Relaxed structures from a DFT study of Sn on Zr's site at the prismatic ⟨a⟩ edge dislocation in Zr (P63/mmc)

They can include metastable forms and reference structures, such as a clean host or a free molecule. Learned potentials proposed many of the starting structures, and made any amorphous part.

The defect in the dipole's cell (SnZr647), relaxed in PBEsol with the first 414 atoms held:
648
Lattice="42.8226 0 0 1.4974 33.2304 0 0 0 10.2462" pbc="T T T"
Zr 25.672 1.623 0.001
Zr 22.397 1.718 0.001
Zr 38.797 1.658 0.001
Zr 19.105 1.843 0.001
Zr 42.098 1.768 0.001
Zr 2.595 1.905 0.001
Zr 5.899 1.98 0.001
Zr 9.207 1.999 0
Zr 12.515 1.992 0
Zr 15.815 1.95 0.001
Zr 27.325 4.314 0.002
Zr 30.59 4.271 0.002
Zr 33.858 4.281 0.002
Zr 37.131 4.336 0.002
Zr 24.057 4.397 0.002
Zr 40.414 4.427 0.001
Zr 20.778 4.509 0.001
Zr 0.894 4.551 0.001
Zr 17.471 4.646 0.001
Zr 4.231 4.682 0.001
Zr 7.544 4.727 0
Zr 10.853 4.735 0
Zr 14.162 4.714 0.001
Zr 28.981 7.032 0.002
Zr 32.212 7.011 0.002
Zr 35.45 7.041 0.002
Zr 25.745 7.098 0.002
Zr 38.702 7.116 0.001
Zr 22.488 7.199 0.002
Zr 41.988 7.227 0.001
Zr 19.185 7.325 0.002
Zr 2.51 7.369 0
Zr 5.886 7.537 -0.001
Zr 15.815 7.493 0.002
Zr 9.193 7.571 0
Zr 12.492 7.559 0
Zr 27.467 9.833 0.002
Zr 30.615 9.784 0.002
Zr 33.768 9.786 0.002
Zr 36.917 9.84 0.002
Zr 24.33 9.92 0.002
Zr 40.05 9.937 0.001
Zr 21.213 10.041 0.002
Zr 43.151 10.082 0
Zr 18.153 10.219 0.001
Zr 3.355 10.304 0
Zr 6.324 10.525 0
Zr 15.158 10.459 0
Zr 9.267 10.57 -0.001
Zr 12.204 10.558 0.001
Zr 22.896 12.801 0.002
Zr 1.659 13.036 0
Zr 19.847 12.976 0.001
Zr 4.687 13.236 0
Zr 16.818 13.181 0.001
Zr 7.727 13.33 0
Zr 10.751 13.344 0
Zr 13.777 13.309 0.001
Zr 21.46 15.733 0.001
Zr 18.414 15.911 0.001
Zr 3.085 15.954 0
Zr 15.351 16.044 0
Zr 6.154 16.076 0
Zr 9.221 16.135 0
Zr 12.281 16.124 0
Zr 19.999 18.65 0.001
Zr 4.565 18.797 0
Zr 16.923 18.771 0
Zr 7.654 18.88 0
Zr 10.747 18.906 0
Zr 13.839 18.861 0
Zr 18.519 21.497 0
Zr 6.061 21.604 0
Zr 12.302 21.647 0
Zr 15.416 21.59 0
Zr 9.18 21.653 0
Zr 20.145 24.205 0
Zr 4.434 24.31 0.001
Zr 17.028 24.303 0
Zr 7.579 24.374 0
Zr 10.735 24.395 0
Zr 13.888 24.37 0
Zr 18.805 26.991 0
Zr 5.873 27.066 0.001
Zr 9.109 27.109 0
Zr 12.341 27.111 0
Zr 15.57 27.069 0
Zr 20.538 29.638 0
Zr 4.163 29.723 0.001
Zr 17.263 29.738 0
Zr 7.441 29.791 0
Zr 10.717 29.817 0
Zr 13.992 29.8 0
Zr 22.217 32.285 0.001
Zr 2.478 32.367 0.001
Zr 18.929 32.405 0.001
Zr 5.774 32.464 0.001
Zr 9.064 32.509 0
Zr 12.359 32.514 0
Zr 15.648 32.483 0.001
Zr 24.01 0.812 2.562
Zr 20.722 0.927 2.562
Zr 40.465 0.885 2.563
Zr 0.959 1.019 2.562
Zr 17.437 1.04 2.562
Zr 4.252 1.104 2.562
Zr 7.548 1.144 2.562
Zr 10.858 1.146 2.562
Zr 14.158 1.115 2.562
Zr 28.945 3.427 2.563
Zr 32.221 3.416 2.563
Zr 35.497 3.45 2.563
Zr 25.674 3.481 2.563
Zr 38.778 3.525 2.563
Zr 22.4 3.577 2.563
Zr 42.074 3.641 2.563
Zr 19.111 3.702 2.562
Zr 2.565 3.772 2.562
Zr 5.868 3.815 2.562
Zr 9.192 3.811 2.562
Zr 12.52 3.81 2.562
Zr 15.829 3.793 2.562
Zr 30.59 6.118 2.563
Zr 33.822 6.127 2.563
Zr 24.126 6.227 2.563
Zr 27.36 6.154 2.563
Zr 37.06 6.177 2.563
Zr 20.871 6.325 2.563
Zr 40.314 6.259 2.563
Zr 0.78 6.364 2.562
Zr 4.149 6.444 2.561
Zr 7.514 6.436 2.561
Zr 10.855 6.436 2.562
Zr 14.204 6.439 2.563
Zr 17.565 6.43 2.563
Zr 32.183 8.837 2.564
Zr 25.886 8.916 2.563
Zr 29.029 8.854 2.564
Zr 35.339 8.866 2.564
Zr 38.481 8.937 2.563
Zr 22.765 9.011 2.563
Zr 41.598 9.038 2.562
Zr 19.672 9.122 2.563
Zr 1.852 9.156 2.561
Zr 7.788 9.242 2.561
Zr 10.742 9.245 2.56
Zr 13.693 9.245 2.559
Zr 4.849 9.253 2.56
Zr 16.643 9.253 2.563
Zr 27.494 11.63 2.563
Zr 24.39 11.719 2.563
Zr 39.957 11.738 2.563
Zr 21.299 11.835 2.563
Zr 43.042 11.869 2.562
Zr 3.256 12.031 2.561
Zr 18.245 11.991 2.562
Zr 6.252 12.135 2.561
Zr 9.245 12.12 2.561
Zr 12.247 12.128 2.562
Zr 15.234 12.129 2.562
Zr 22.905 14.56 2.562
Zr 19.847 14.716 2.562
Zr 1.649 14.751 2.562
Zr 4.686 14.91 2.562
Zr 16.806 14.877 2.562
Zr 7.721 14.977 2.562
Zr 10.741 14.984 2.562
Zr 13.764 14.97 2.562
Zr 21.44 17.472 2.562
Zr 18.396 17.64 2.562
Zr 3.083 17.668 2.562
Zr 6.146 17.778 2.561
Zr 9.209 17.829 2.561
Zr 12.265 17.821 2.561
Zr 15.333 17.754 2.562
Zr 20.008 20.408 2.561
Zr 16.929 20.532 2.562
Zr 4.534 20.555 2.562
Zr 7.631 20.631 2.562
Zr 13.832 20.615 2.561
Zr 10.731 20.654 2.562
Zr 18.584 23.295 2.561
Zr 6 23.404 2.562
Zr 12.303 23.443 2.561
Zr 15.45 23.387 2.561
Zr 9.15 23.45 2.561
Zr 20.449 26.014 2.561
Zr 4.234 26.131 2.562
Zr 17.187 26.119 2.561
Zr 7.483 26.199 2.562
Zr 10.718 26.221 2.562
Zr 13.95 26.192 2.561
Zr 22.161 28.705 2.562
Zr 2.528 28.824 2.562
Zr 18.88 28.819 2.561
Zr 5.808 28.908 2.562
Zr 15.611 28.906 2.561
Zr 9.079 28.956 2.562
Zr 12.346 28.957 2.561
Zr 23.836 31.37 2.562
Zr 20.542 31.496 2.562
Zr 43.67 31.486 2.562
Zr 4.143 31.59 2.562
Zr 17.265 31.596 2.562
Zr 7.425 31.656 2.562
Zr 10.708 31.683 2.562
Zr 13.991 31.662 2.562
Zr 25.672 1.623 5.125
Zr 22.397 1.718 5.124
Zr 38.797 1.658 5.125
Zr 19.105 1.843 5.124
Zr 42.098 1.768 5.124
Zr 2.595 1.905 5.124
Zr 5.899 1.98 5.124
Zr 9.207 1.999 5.123
Zr 12.515 1.992 5.123
Zr 15.815 1.95 5.124
Zr 27.325 4.314 5.125
Zr 30.59 4.271 5.125
Zr 33.857 4.28 5.125
Zr 37.131 4.336 5.125
Zr 24.057 4.397 5.125
Zr 40.414 4.427 5.124
Zr 20.778 4.509 5.124
Zr 0.894 4.551 5.124
Zr 17.471 4.646 5.124
Zr 4.231 4.682 5.124
Zr 7.544 4.728 5.123
Zr 10.853 4.735 5.123
Zr 14.162 4.714 5.124
Zr 28.981 7.032 5.125
Zr 32.212 7.011 5.125
Zr 35.45 7.041 5.125
Zr 25.745 7.098 5.125
Zr 38.702 7.116 5.125
Zr 22.489 7.199 5.125
Zr 41.988 7.227 5.124
Zr 19.185 7.325 5.125
Zr 2.51 7.369 5.123
Zr 5.886 7.537 5.122
Zr 15.815 7.493 5.125
Zr 9.193 7.571 5.123
Zr 12.492 7.559 5.123
Zr 27.467 9.833 5.125
Zr 30.615 9.784 5.125
Zr 33.768 9.786 5.125
Zr 36.917 9.84 5.125
Zr 24.33 9.92 5.125
Zr 40.05 9.937 5.124
Zr 21.213 10.041 5.125
Zr 43.151 10.082 5.123
Zr 18.153 10.219 5.124
Zr 3.355 10.304 5.123
Zr 6.324 10.525 5.123
Zr 15.158 10.459 5.123
Zr 9.267 10.57 5.123
Zr 12.204 10.558 5.124
Zr 22.896 12.801 5.125
Zr 1.659 13.036 5.123
Zr 19.847 12.975 5.125
Zr 4.687 13.236 5.123
Zr 16.818 13.181 5.124
Zr 7.727 13.33 5.123
Zr 10.75 13.344 5.123
Zr 13.776 13.309 5.124
Zr 21.46 15.733 5.124
Zr 18.414 15.911 5.124
Zr 3.085 15.954 5.123
Zr 15.351 16.044 5.124
Zr 6.154 16.076 5.123
Zr 9.221 16.135 5.123
Zr 12.281 16.124 5.123
Zr 19.999 18.65 5.124
Zr 4.565 18.797 5.123
Zr 16.923 18.771 5.124
Zr 7.654 18.88 5.123
Zr 10.747 18.906 5.123
Zr 13.839 18.861 5.123
Zr 18.519 21.497 5.123
Zr 6.061 21.604 5.123
Zr 12.302 21.647 5.123
Zr 15.416 21.59 5.123
Zr 9.18 21.653 5.123
Zr 20.145 24.205 5.123
Zr 4.434 24.31 5.124
Zr 17.028 24.303 5.123
Zr 7.579 24.374 5.123
Zr 10.735 24.395 5.123
Zr 13.888 24.37 5.123
Zr 18.805 26.991 5.123
Zr 5.873 27.066 5.124
Zr 9.109 27.109 5.123
Zr 12.341 27.111 5.123
Zr 15.57 27.069 5.123
Zr 20.538 29.638 5.123
Zr 4.163 29.723 5.124
Zr 17.263 29.738 5.123
Zr 7.441 29.791 5.123
Zr 10.717 29.817 5.123
Zr 13.992 29.8 5.123
Zr 22.217 32.285 5.124
Zr 2.478 32.367 5.124
Zr 18.929 32.405 5.124
Zr 5.774 32.464 5.124
Zr 9.064 32.509 5.124
Zr 12.359 32.514 5.123
Zr 15.648 32.483 5.124
Zr 24.01 0.812 7.685
Zr 20.722 0.927 7.685
Zr 40.465 0.885 7.686
Zr 0.959 1.019 7.685
Zr 17.437 1.04 7.685
Zr 4.252 1.104 7.685
Zr 7.547 1.144 7.685
Zr 10.857 1.146 7.685
Zr 14.158 1.115 7.685
Zr 28.945 3.427 7.686
Zr 32.221 3.416 7.686
Zr 35.497 3.45 7.686
Zr 25.674 3.481 7.686
Zr 38.778 3.526 7.686
Zr 22.4 3.577 7.686
Zr 42.074 3.641 7.686
Zr 19.111 3.702 7.685
Zr 2.565 3.772 7.686
Zr 5.868 3.815 7.685
Zr 9.192 3.811 7.685
Zr 12.52 3.81 7.685
Zr 15.829 3.793 7.685
Zr 30.59 6.118 7.686
Zr 33.822 6.127 7.686
Zr 24.126 6.227 7.686
Zr 27.36 6.154 7.686
Zr 37.06 6.177 7.686
Zr 20.871 6.325 7.686
Zr 40.314 6.259 7.686
Zr 0.78 6.364 7.685
Zr 4.149 6.444 7.684
Zr 7.513 6.436 7.684
Zr 10.855 6.436 7.685
Zr 14.203 6.439 7.686
Zr 17.565 6.43 7.686
Zr 32.183 8.837 7.687
Zr 25.886 8.916 7.686
Zr 29.029 8.854 7.687
Zr 35.339 8.866 7.687
Zr 38.481 8.937 7.686
Zr 22.765 9.011 7.686
Zr 41.598 9.038 7.685
Zr 19.672 9.122 7.686
Zr 1.852 9.156 7.684
Zr 7.788 9.242 7.684
Zr 10.742 9.245 7.683
Zr 13.693 9.245 7.682
Zr 4.849 9.253 7.683
Zr 16.643 9.253 7.686
Zr 27.495 11.63 7.686
Zr 24.39 11.719 7.686
Zr 39.957 11.738 7.686
Zr 21.299 11.835 7.686
Zr 43.042 11.869 7.685
Zr 3.256 12.031 7.684
Zr 18.245 11.991 7.685
Zr 6.252 12.135 7.684
Zr 9.245 12.12 7.684
Zr 12.247 12.129 7.685
Zr 15.234 12.129 7.685
Zr 22.905 14.56 7.686
Zr 19.847 14.716 7.685
Zr 1.649 14.751 7.685
Zr 4.686 14.91 7.685
Zr 16.806 14.877 7.685
Zr 7.721 14.977 7.685
Zr 10.741 14.984 7.685
Zr 13.764 14.969 7.685
Zr 21.44 17.472 7.685
Zr 18.396 17.64 7.685
Zr 3.083 17.668 7.685
Zr 6.146 17.778 7.684
Zr 9.209 17.829 7.684
Zr 12.265 17.821 7.684
Zr 15.333 17.754 7.685
Zr 20.008 20.408 7.684
Zr 16.929 20.532 7.684
Zr 4.534 20.555 7.685
Zr 7.631 20.631 7.685
Zr 13.832 20.615 7.684
Zr 10.731 20.654 7.685
Zr 18.584 23.295 7.684
Zr 6 23.404 7.685
Zr 12.303 23.443 7.684
Zr 15.45 23.387 7.684
Zr 9.15 23.45 7.684
Zr 20.449 26.014 7.684
Zr 4.234 26.131 7.685
Zr 17.187 26.119 7.684
Zr 7.483 26.199 7.685
Zr 10.719 26.221 7.684
Zr 13.95 26.192 7.684
Zr 22.161 28.705 7.685
Zr 2.528 28.824 7.685
Zr 18.88 28.819 7.685
Zr 5.808 28.908 7.685
Zr 15.611 28.906 7.684
Zr 9.079 28.956 7.684
Zr 12.346 28.957 7.685
Zr 23.836 31.37 7.685
Zr 20.542 31.496 7.685
Zr 43.67 31.486 7.686
Zr 4.143 31.59 7.685
Zr 17.265 31.596 7.685
Zr 7.425 31.656 7.685
Zr 10.708 31.683 7.685
Zr 13.991 31.662 7.685
Zr 32.231 1.545 0.002
Zr 28.948 1.559 0.001
Zr 35.512 1.582 0.001
Zr 29.076 12.609 0.002
Zr 32.177 12.575 0.002
Zr 35.278 12.608 0.003
Zr 25.977 12.681 0.001
Zr 38.373 12.695 0.002
Zr 41.45 12.825 0.001
Zr 33.693 15.401 0.001
Zr 27.565 15.455 0.004
Zr 36.755 15.47 -0.001
Zr 24.505 15.569 0.002
Zr 39.826 15.576 0.004
Zr 42.861 15.77 0.002
Zr 32.156 18.247 0.012
Zr 26.089 18.334 0
Zr 35.176 18.255 0.012
Zr 23.052 18.493 0
Zr 41.256 18.51 -0.001
Zr 1.487 18.679 0.001
Zr 27.655 21.085 0.004
Zr 33.652 21.133 0.036
Zr 39.648 21.226 0.003
Zr 21.603 21.377 0.001
Zr 42.69 21.392 0
Zr 2.956 21.514 0.001
Zr 26.272 23.966 0.016
Zr 29.235 23.997 0.014
Zr 38.003 23.976 0.01
Zr 23.242 24.093 0.002
Zr 41.034 24.103 0.006
Zr 1.306 24.213 0.003
Zr 28.71 26.793 0.001
Zr 32.081 26.763 0.012
Zr 35.434 26.769 0.014
Zr 38.824 26.783 0.002
Zr 22.06 26.89 0.002
Zr 42.172 26.889 0.001
Zr 2.626 26.988 0.001
Zr 27.1 29.435 0.001
Zr 30.419 29.402 0.002
Zr 33.752 29.402 0
Zr 37.08 29.405 0.002
Zr 23.822 29.514 0
Zr 40.381 29.477 0
Zr 43.696 29.615 0.001
Zr 28.782 32.102 0.002
Zr 32.085 32.072 0.001
Zr 35.393 32.081 0.002
Zr 38.687 32.136 0.002
Zr 25.498 32.181 0
Zr 41.984 32.233 0.001
Zr 27.291 0.742 2.563
Zr 30.583 0.714 2.563
Zr 33.877 0.725 2.563
Zr 37.167 0.782 2.563
Zr 30.609 11.584 2.563
Zr 33.733 11.588 2.563
Zr 36.851 11.645 2.563
Zr 32.16 14.333 2.563
Zr 25.982 14.441 2.562
Zr 29.071 14.367 2.563
Zr 35.255 14.373 2.563
Zr 38.339 14.46 2.563
Zr 41.421 14.573 2.563
Zr 30.615 17.107 2.562
Zr 33.683 17.126 2.562
Zr 27.545 17.176 2.562
Zr 36.761 17.184 2.562
Zr 24.485 17.301 2.562
Zr 39.829 17.303 2.562
Zr 42.867 17.497 2.562
Zr 29.12 19.898 2.562
Zr 32.15 19.937 2.562
Zr 26.081 20.035 2.562
Zr 35.173 19.96 2.563
Zr 38.226 20.004 2.562
Zr 23.057 20.233 2.561
Zr 41.243 20.243 2.563
Zr 1.457 20.435 2.563
Zr 30.757 22.673 2.562
Zr 36.519 22.719 2.563
Zr 27.79 22.769 2.563
Sn 33.636 22.774 2.564
Zr 24.769 22.976 2.561
Zr 39.503 22.996 2.564
Zr 21.703 23.168 2.561
Zr 42.558 23.179 2.563
Zr 2.858 23.314 2.563
Zr 27.098 25.741 2.561
Zr 30.379 25.71 2.563
Zr 33.741 25.714 2.564
Zr 37.102 25.729 2.564
Zr 23.755 25.885 2.561
Zr 40.465 25.907 2.564
Zr 43.782 26.027 2.563
Zr 28.76 28.532 2.562
Zr 32.085 28.508 2.563
Zr 35.409 28.522 2.564
Zr 25.462 28.574 2.562
Zr 38.728 28.572 2.563
Zr 42.058 28.712 2.563
Zr 30.426 31.237 2.563
Zr 33.738 31.233 2.563
Zr 27.119 31.28 2.563
Zr 37.048 31.26 2.563
Zr 40.352 31.351 2.563
Zr 32.231 1.544 5.125
Zr 28.948 1.559 5.125
Zr 35.512 1.581 5.125
Zr 29.076 12.609 5.124
Zr 32.177 12.575 5.123
Zr 35.278 12.608 5.123
Zr 25.977 12.681 5.125
Zr 38.372 12.695 5.124
Zr 41.45 12.825 5.124
Zr 30.641 15.408 5.127
Zr 33.693 15.401 5.124
Zr 27.565 15.455 5.122
Zr 36.755 15.47 5.126
Zr 24.505 15.569 5.123
Zr 39.826 15.575 5.122
Zr 42.861 15.77 5.123
Zr 29.122 18.226 5.129
Zr 32.156 18.248 5.111
Zr 26.089 18.333 5.124
Zr 35.176 18.255 5.112
Zr 38.233 18.311 5.13
Zr 23.052 18.493 5.124
Zr 41.256 18.51 5.126
Zr 1.487 18.679 5.124
Zr 36.675 21.04 5.14
Zr 27.655 21.085 5.12
Zr 30.615 21.05 5.136
Zr 33.652 21.132 5.092
Zr 24.651 21.22 5.128
Zr 39.647 21.226 5.124
Zr 21.603 21.377 5.123
Zr 42.69 21.392 5.126
Zr 2.956 21.514 5.124
Zr 26.272 23.966 5.108
Zr 29.235 23.997 5.114
Zr 38.003 23.977 5.12
Zr 23.242 24.093 5.122
Zr 41.035 24.102 5.121
Zr 1.306 24.213 5.123
Zr 25.362 26.789 5.127
Zr 28.709 26.793 5.123
Zr 32.081 26.763 5.115
Zr 35.433 26.77 5.114
Zr 38.823 26.783 5.126
Zr 22.06 26.89 5.122
Zr 42.172 26.889 5.126
Zr 2.626 26.988 5.123
Zr 27.1 29.434 5.125
Zr 30.419 29.402 5.124
Zr 33.752 29.402 5.127
Zr 37.08 29.405 5.125
Zr 23.822 29.514 5.125
Zr 40.381 29.477 5.125
Zr 43.696 29.615 5.124
Zr 28.782 32.102 5.124
Zr 32.085 32.072 5.125
Zr 35.393 32.08 5.125
Zr 38.687 32.136 5.124
Zr 25.498 32.181 5.125
Zr 41.984 32.233 5.125
Zr 32.148 23.954 5.176
Zr 35.103 23.969 5.188
Zr 27.291 0.738 7.686
Zr 30.582 0.71 7.686
Zr 33.877 0.721 7.686
Zr 37.166 0.78 7.686
Zr 30.609 11.58 7.686
Zr 33.733 11.581 7.686
Zr 36.852 11.641 7.686
Zr 32.16 14.323 7.686
Zr 25.981 14.441 7.686
Zr 29.068 14.365 7.686
Zr 35.256 14.362 7.686
Zr 38.342 14.457 7.686
Zr 41.422 14.573 7.686
Zr 30.631 17.106 7.685
Zr 33.682 17.096 7.685
Zr 27.548 17.165 7.685
Zr 36.743 17.177 7.685
Zr 24.484 17.297 7.685
Zr 39.826 17.292 7.685
Zr 42.867 17.493 7.685
Zr 29.112 19.906 7.685
Zr 32.165 19.883 7.685
Zr 35.157 19.897 7.685
Zr 26.078 20.03 7.685
Zr 38.233 20.01 7.686
Zr 23.053 20.236 7.684
Zr 41.246 20.241 7.686
Zr 1.458 20.433 7.686
Zr 27.749 22.747 7.685
Zr 30.679 22.666 7.685
Zr 33.62 22.668 7.686
Zr 36.569 22.71 7.685
Zr 24.768 22.999 7.684
Zr 39.522 22.983 7.687
Zr 21.704 23.168 7.684
Zr 42.566 23.186 7.686
Zr 2.858 23.315 7.686
Zr 27.118 25.712 7.685
Zr 30.439 25.664 7.687
Zr 33.739 25.679 7.687
Zr 37.045 25.691 7.688
Zr 23.745 25.891 7.684
Zr 40.466 25.897 7.686
Zr 43.787 26.028 7.686
Zr 28.769 28.511 7.686
Zr 32.078 28.486 7.686
Zr 35.407 28.5 7.687
Zr 25.469 28.568 7.686
Zr 38.721 28.561 7.686
Zr 42.057 28.709 7.686
Zr 30.425 31.229 7.686
Zr 33.736 31.226 7.686
Zr 27.123 31.274 7.686
Zr 37.046 31.254 7.686
Zr 40.349 31.348 7.686
Zr 30.641 15.408 10.244
Zr 29.121 18.226 10.241
Zr 38.233 18.311 10.241
Zr 30.615 21.05 10.234
Zr 36.675 21.04 10.231
Zr 24.651 21.22 10.241
Zr 32.148 23.954 10.199
Zr 35.104 23.967 10.185
Zr 25.362 26.789 10.243
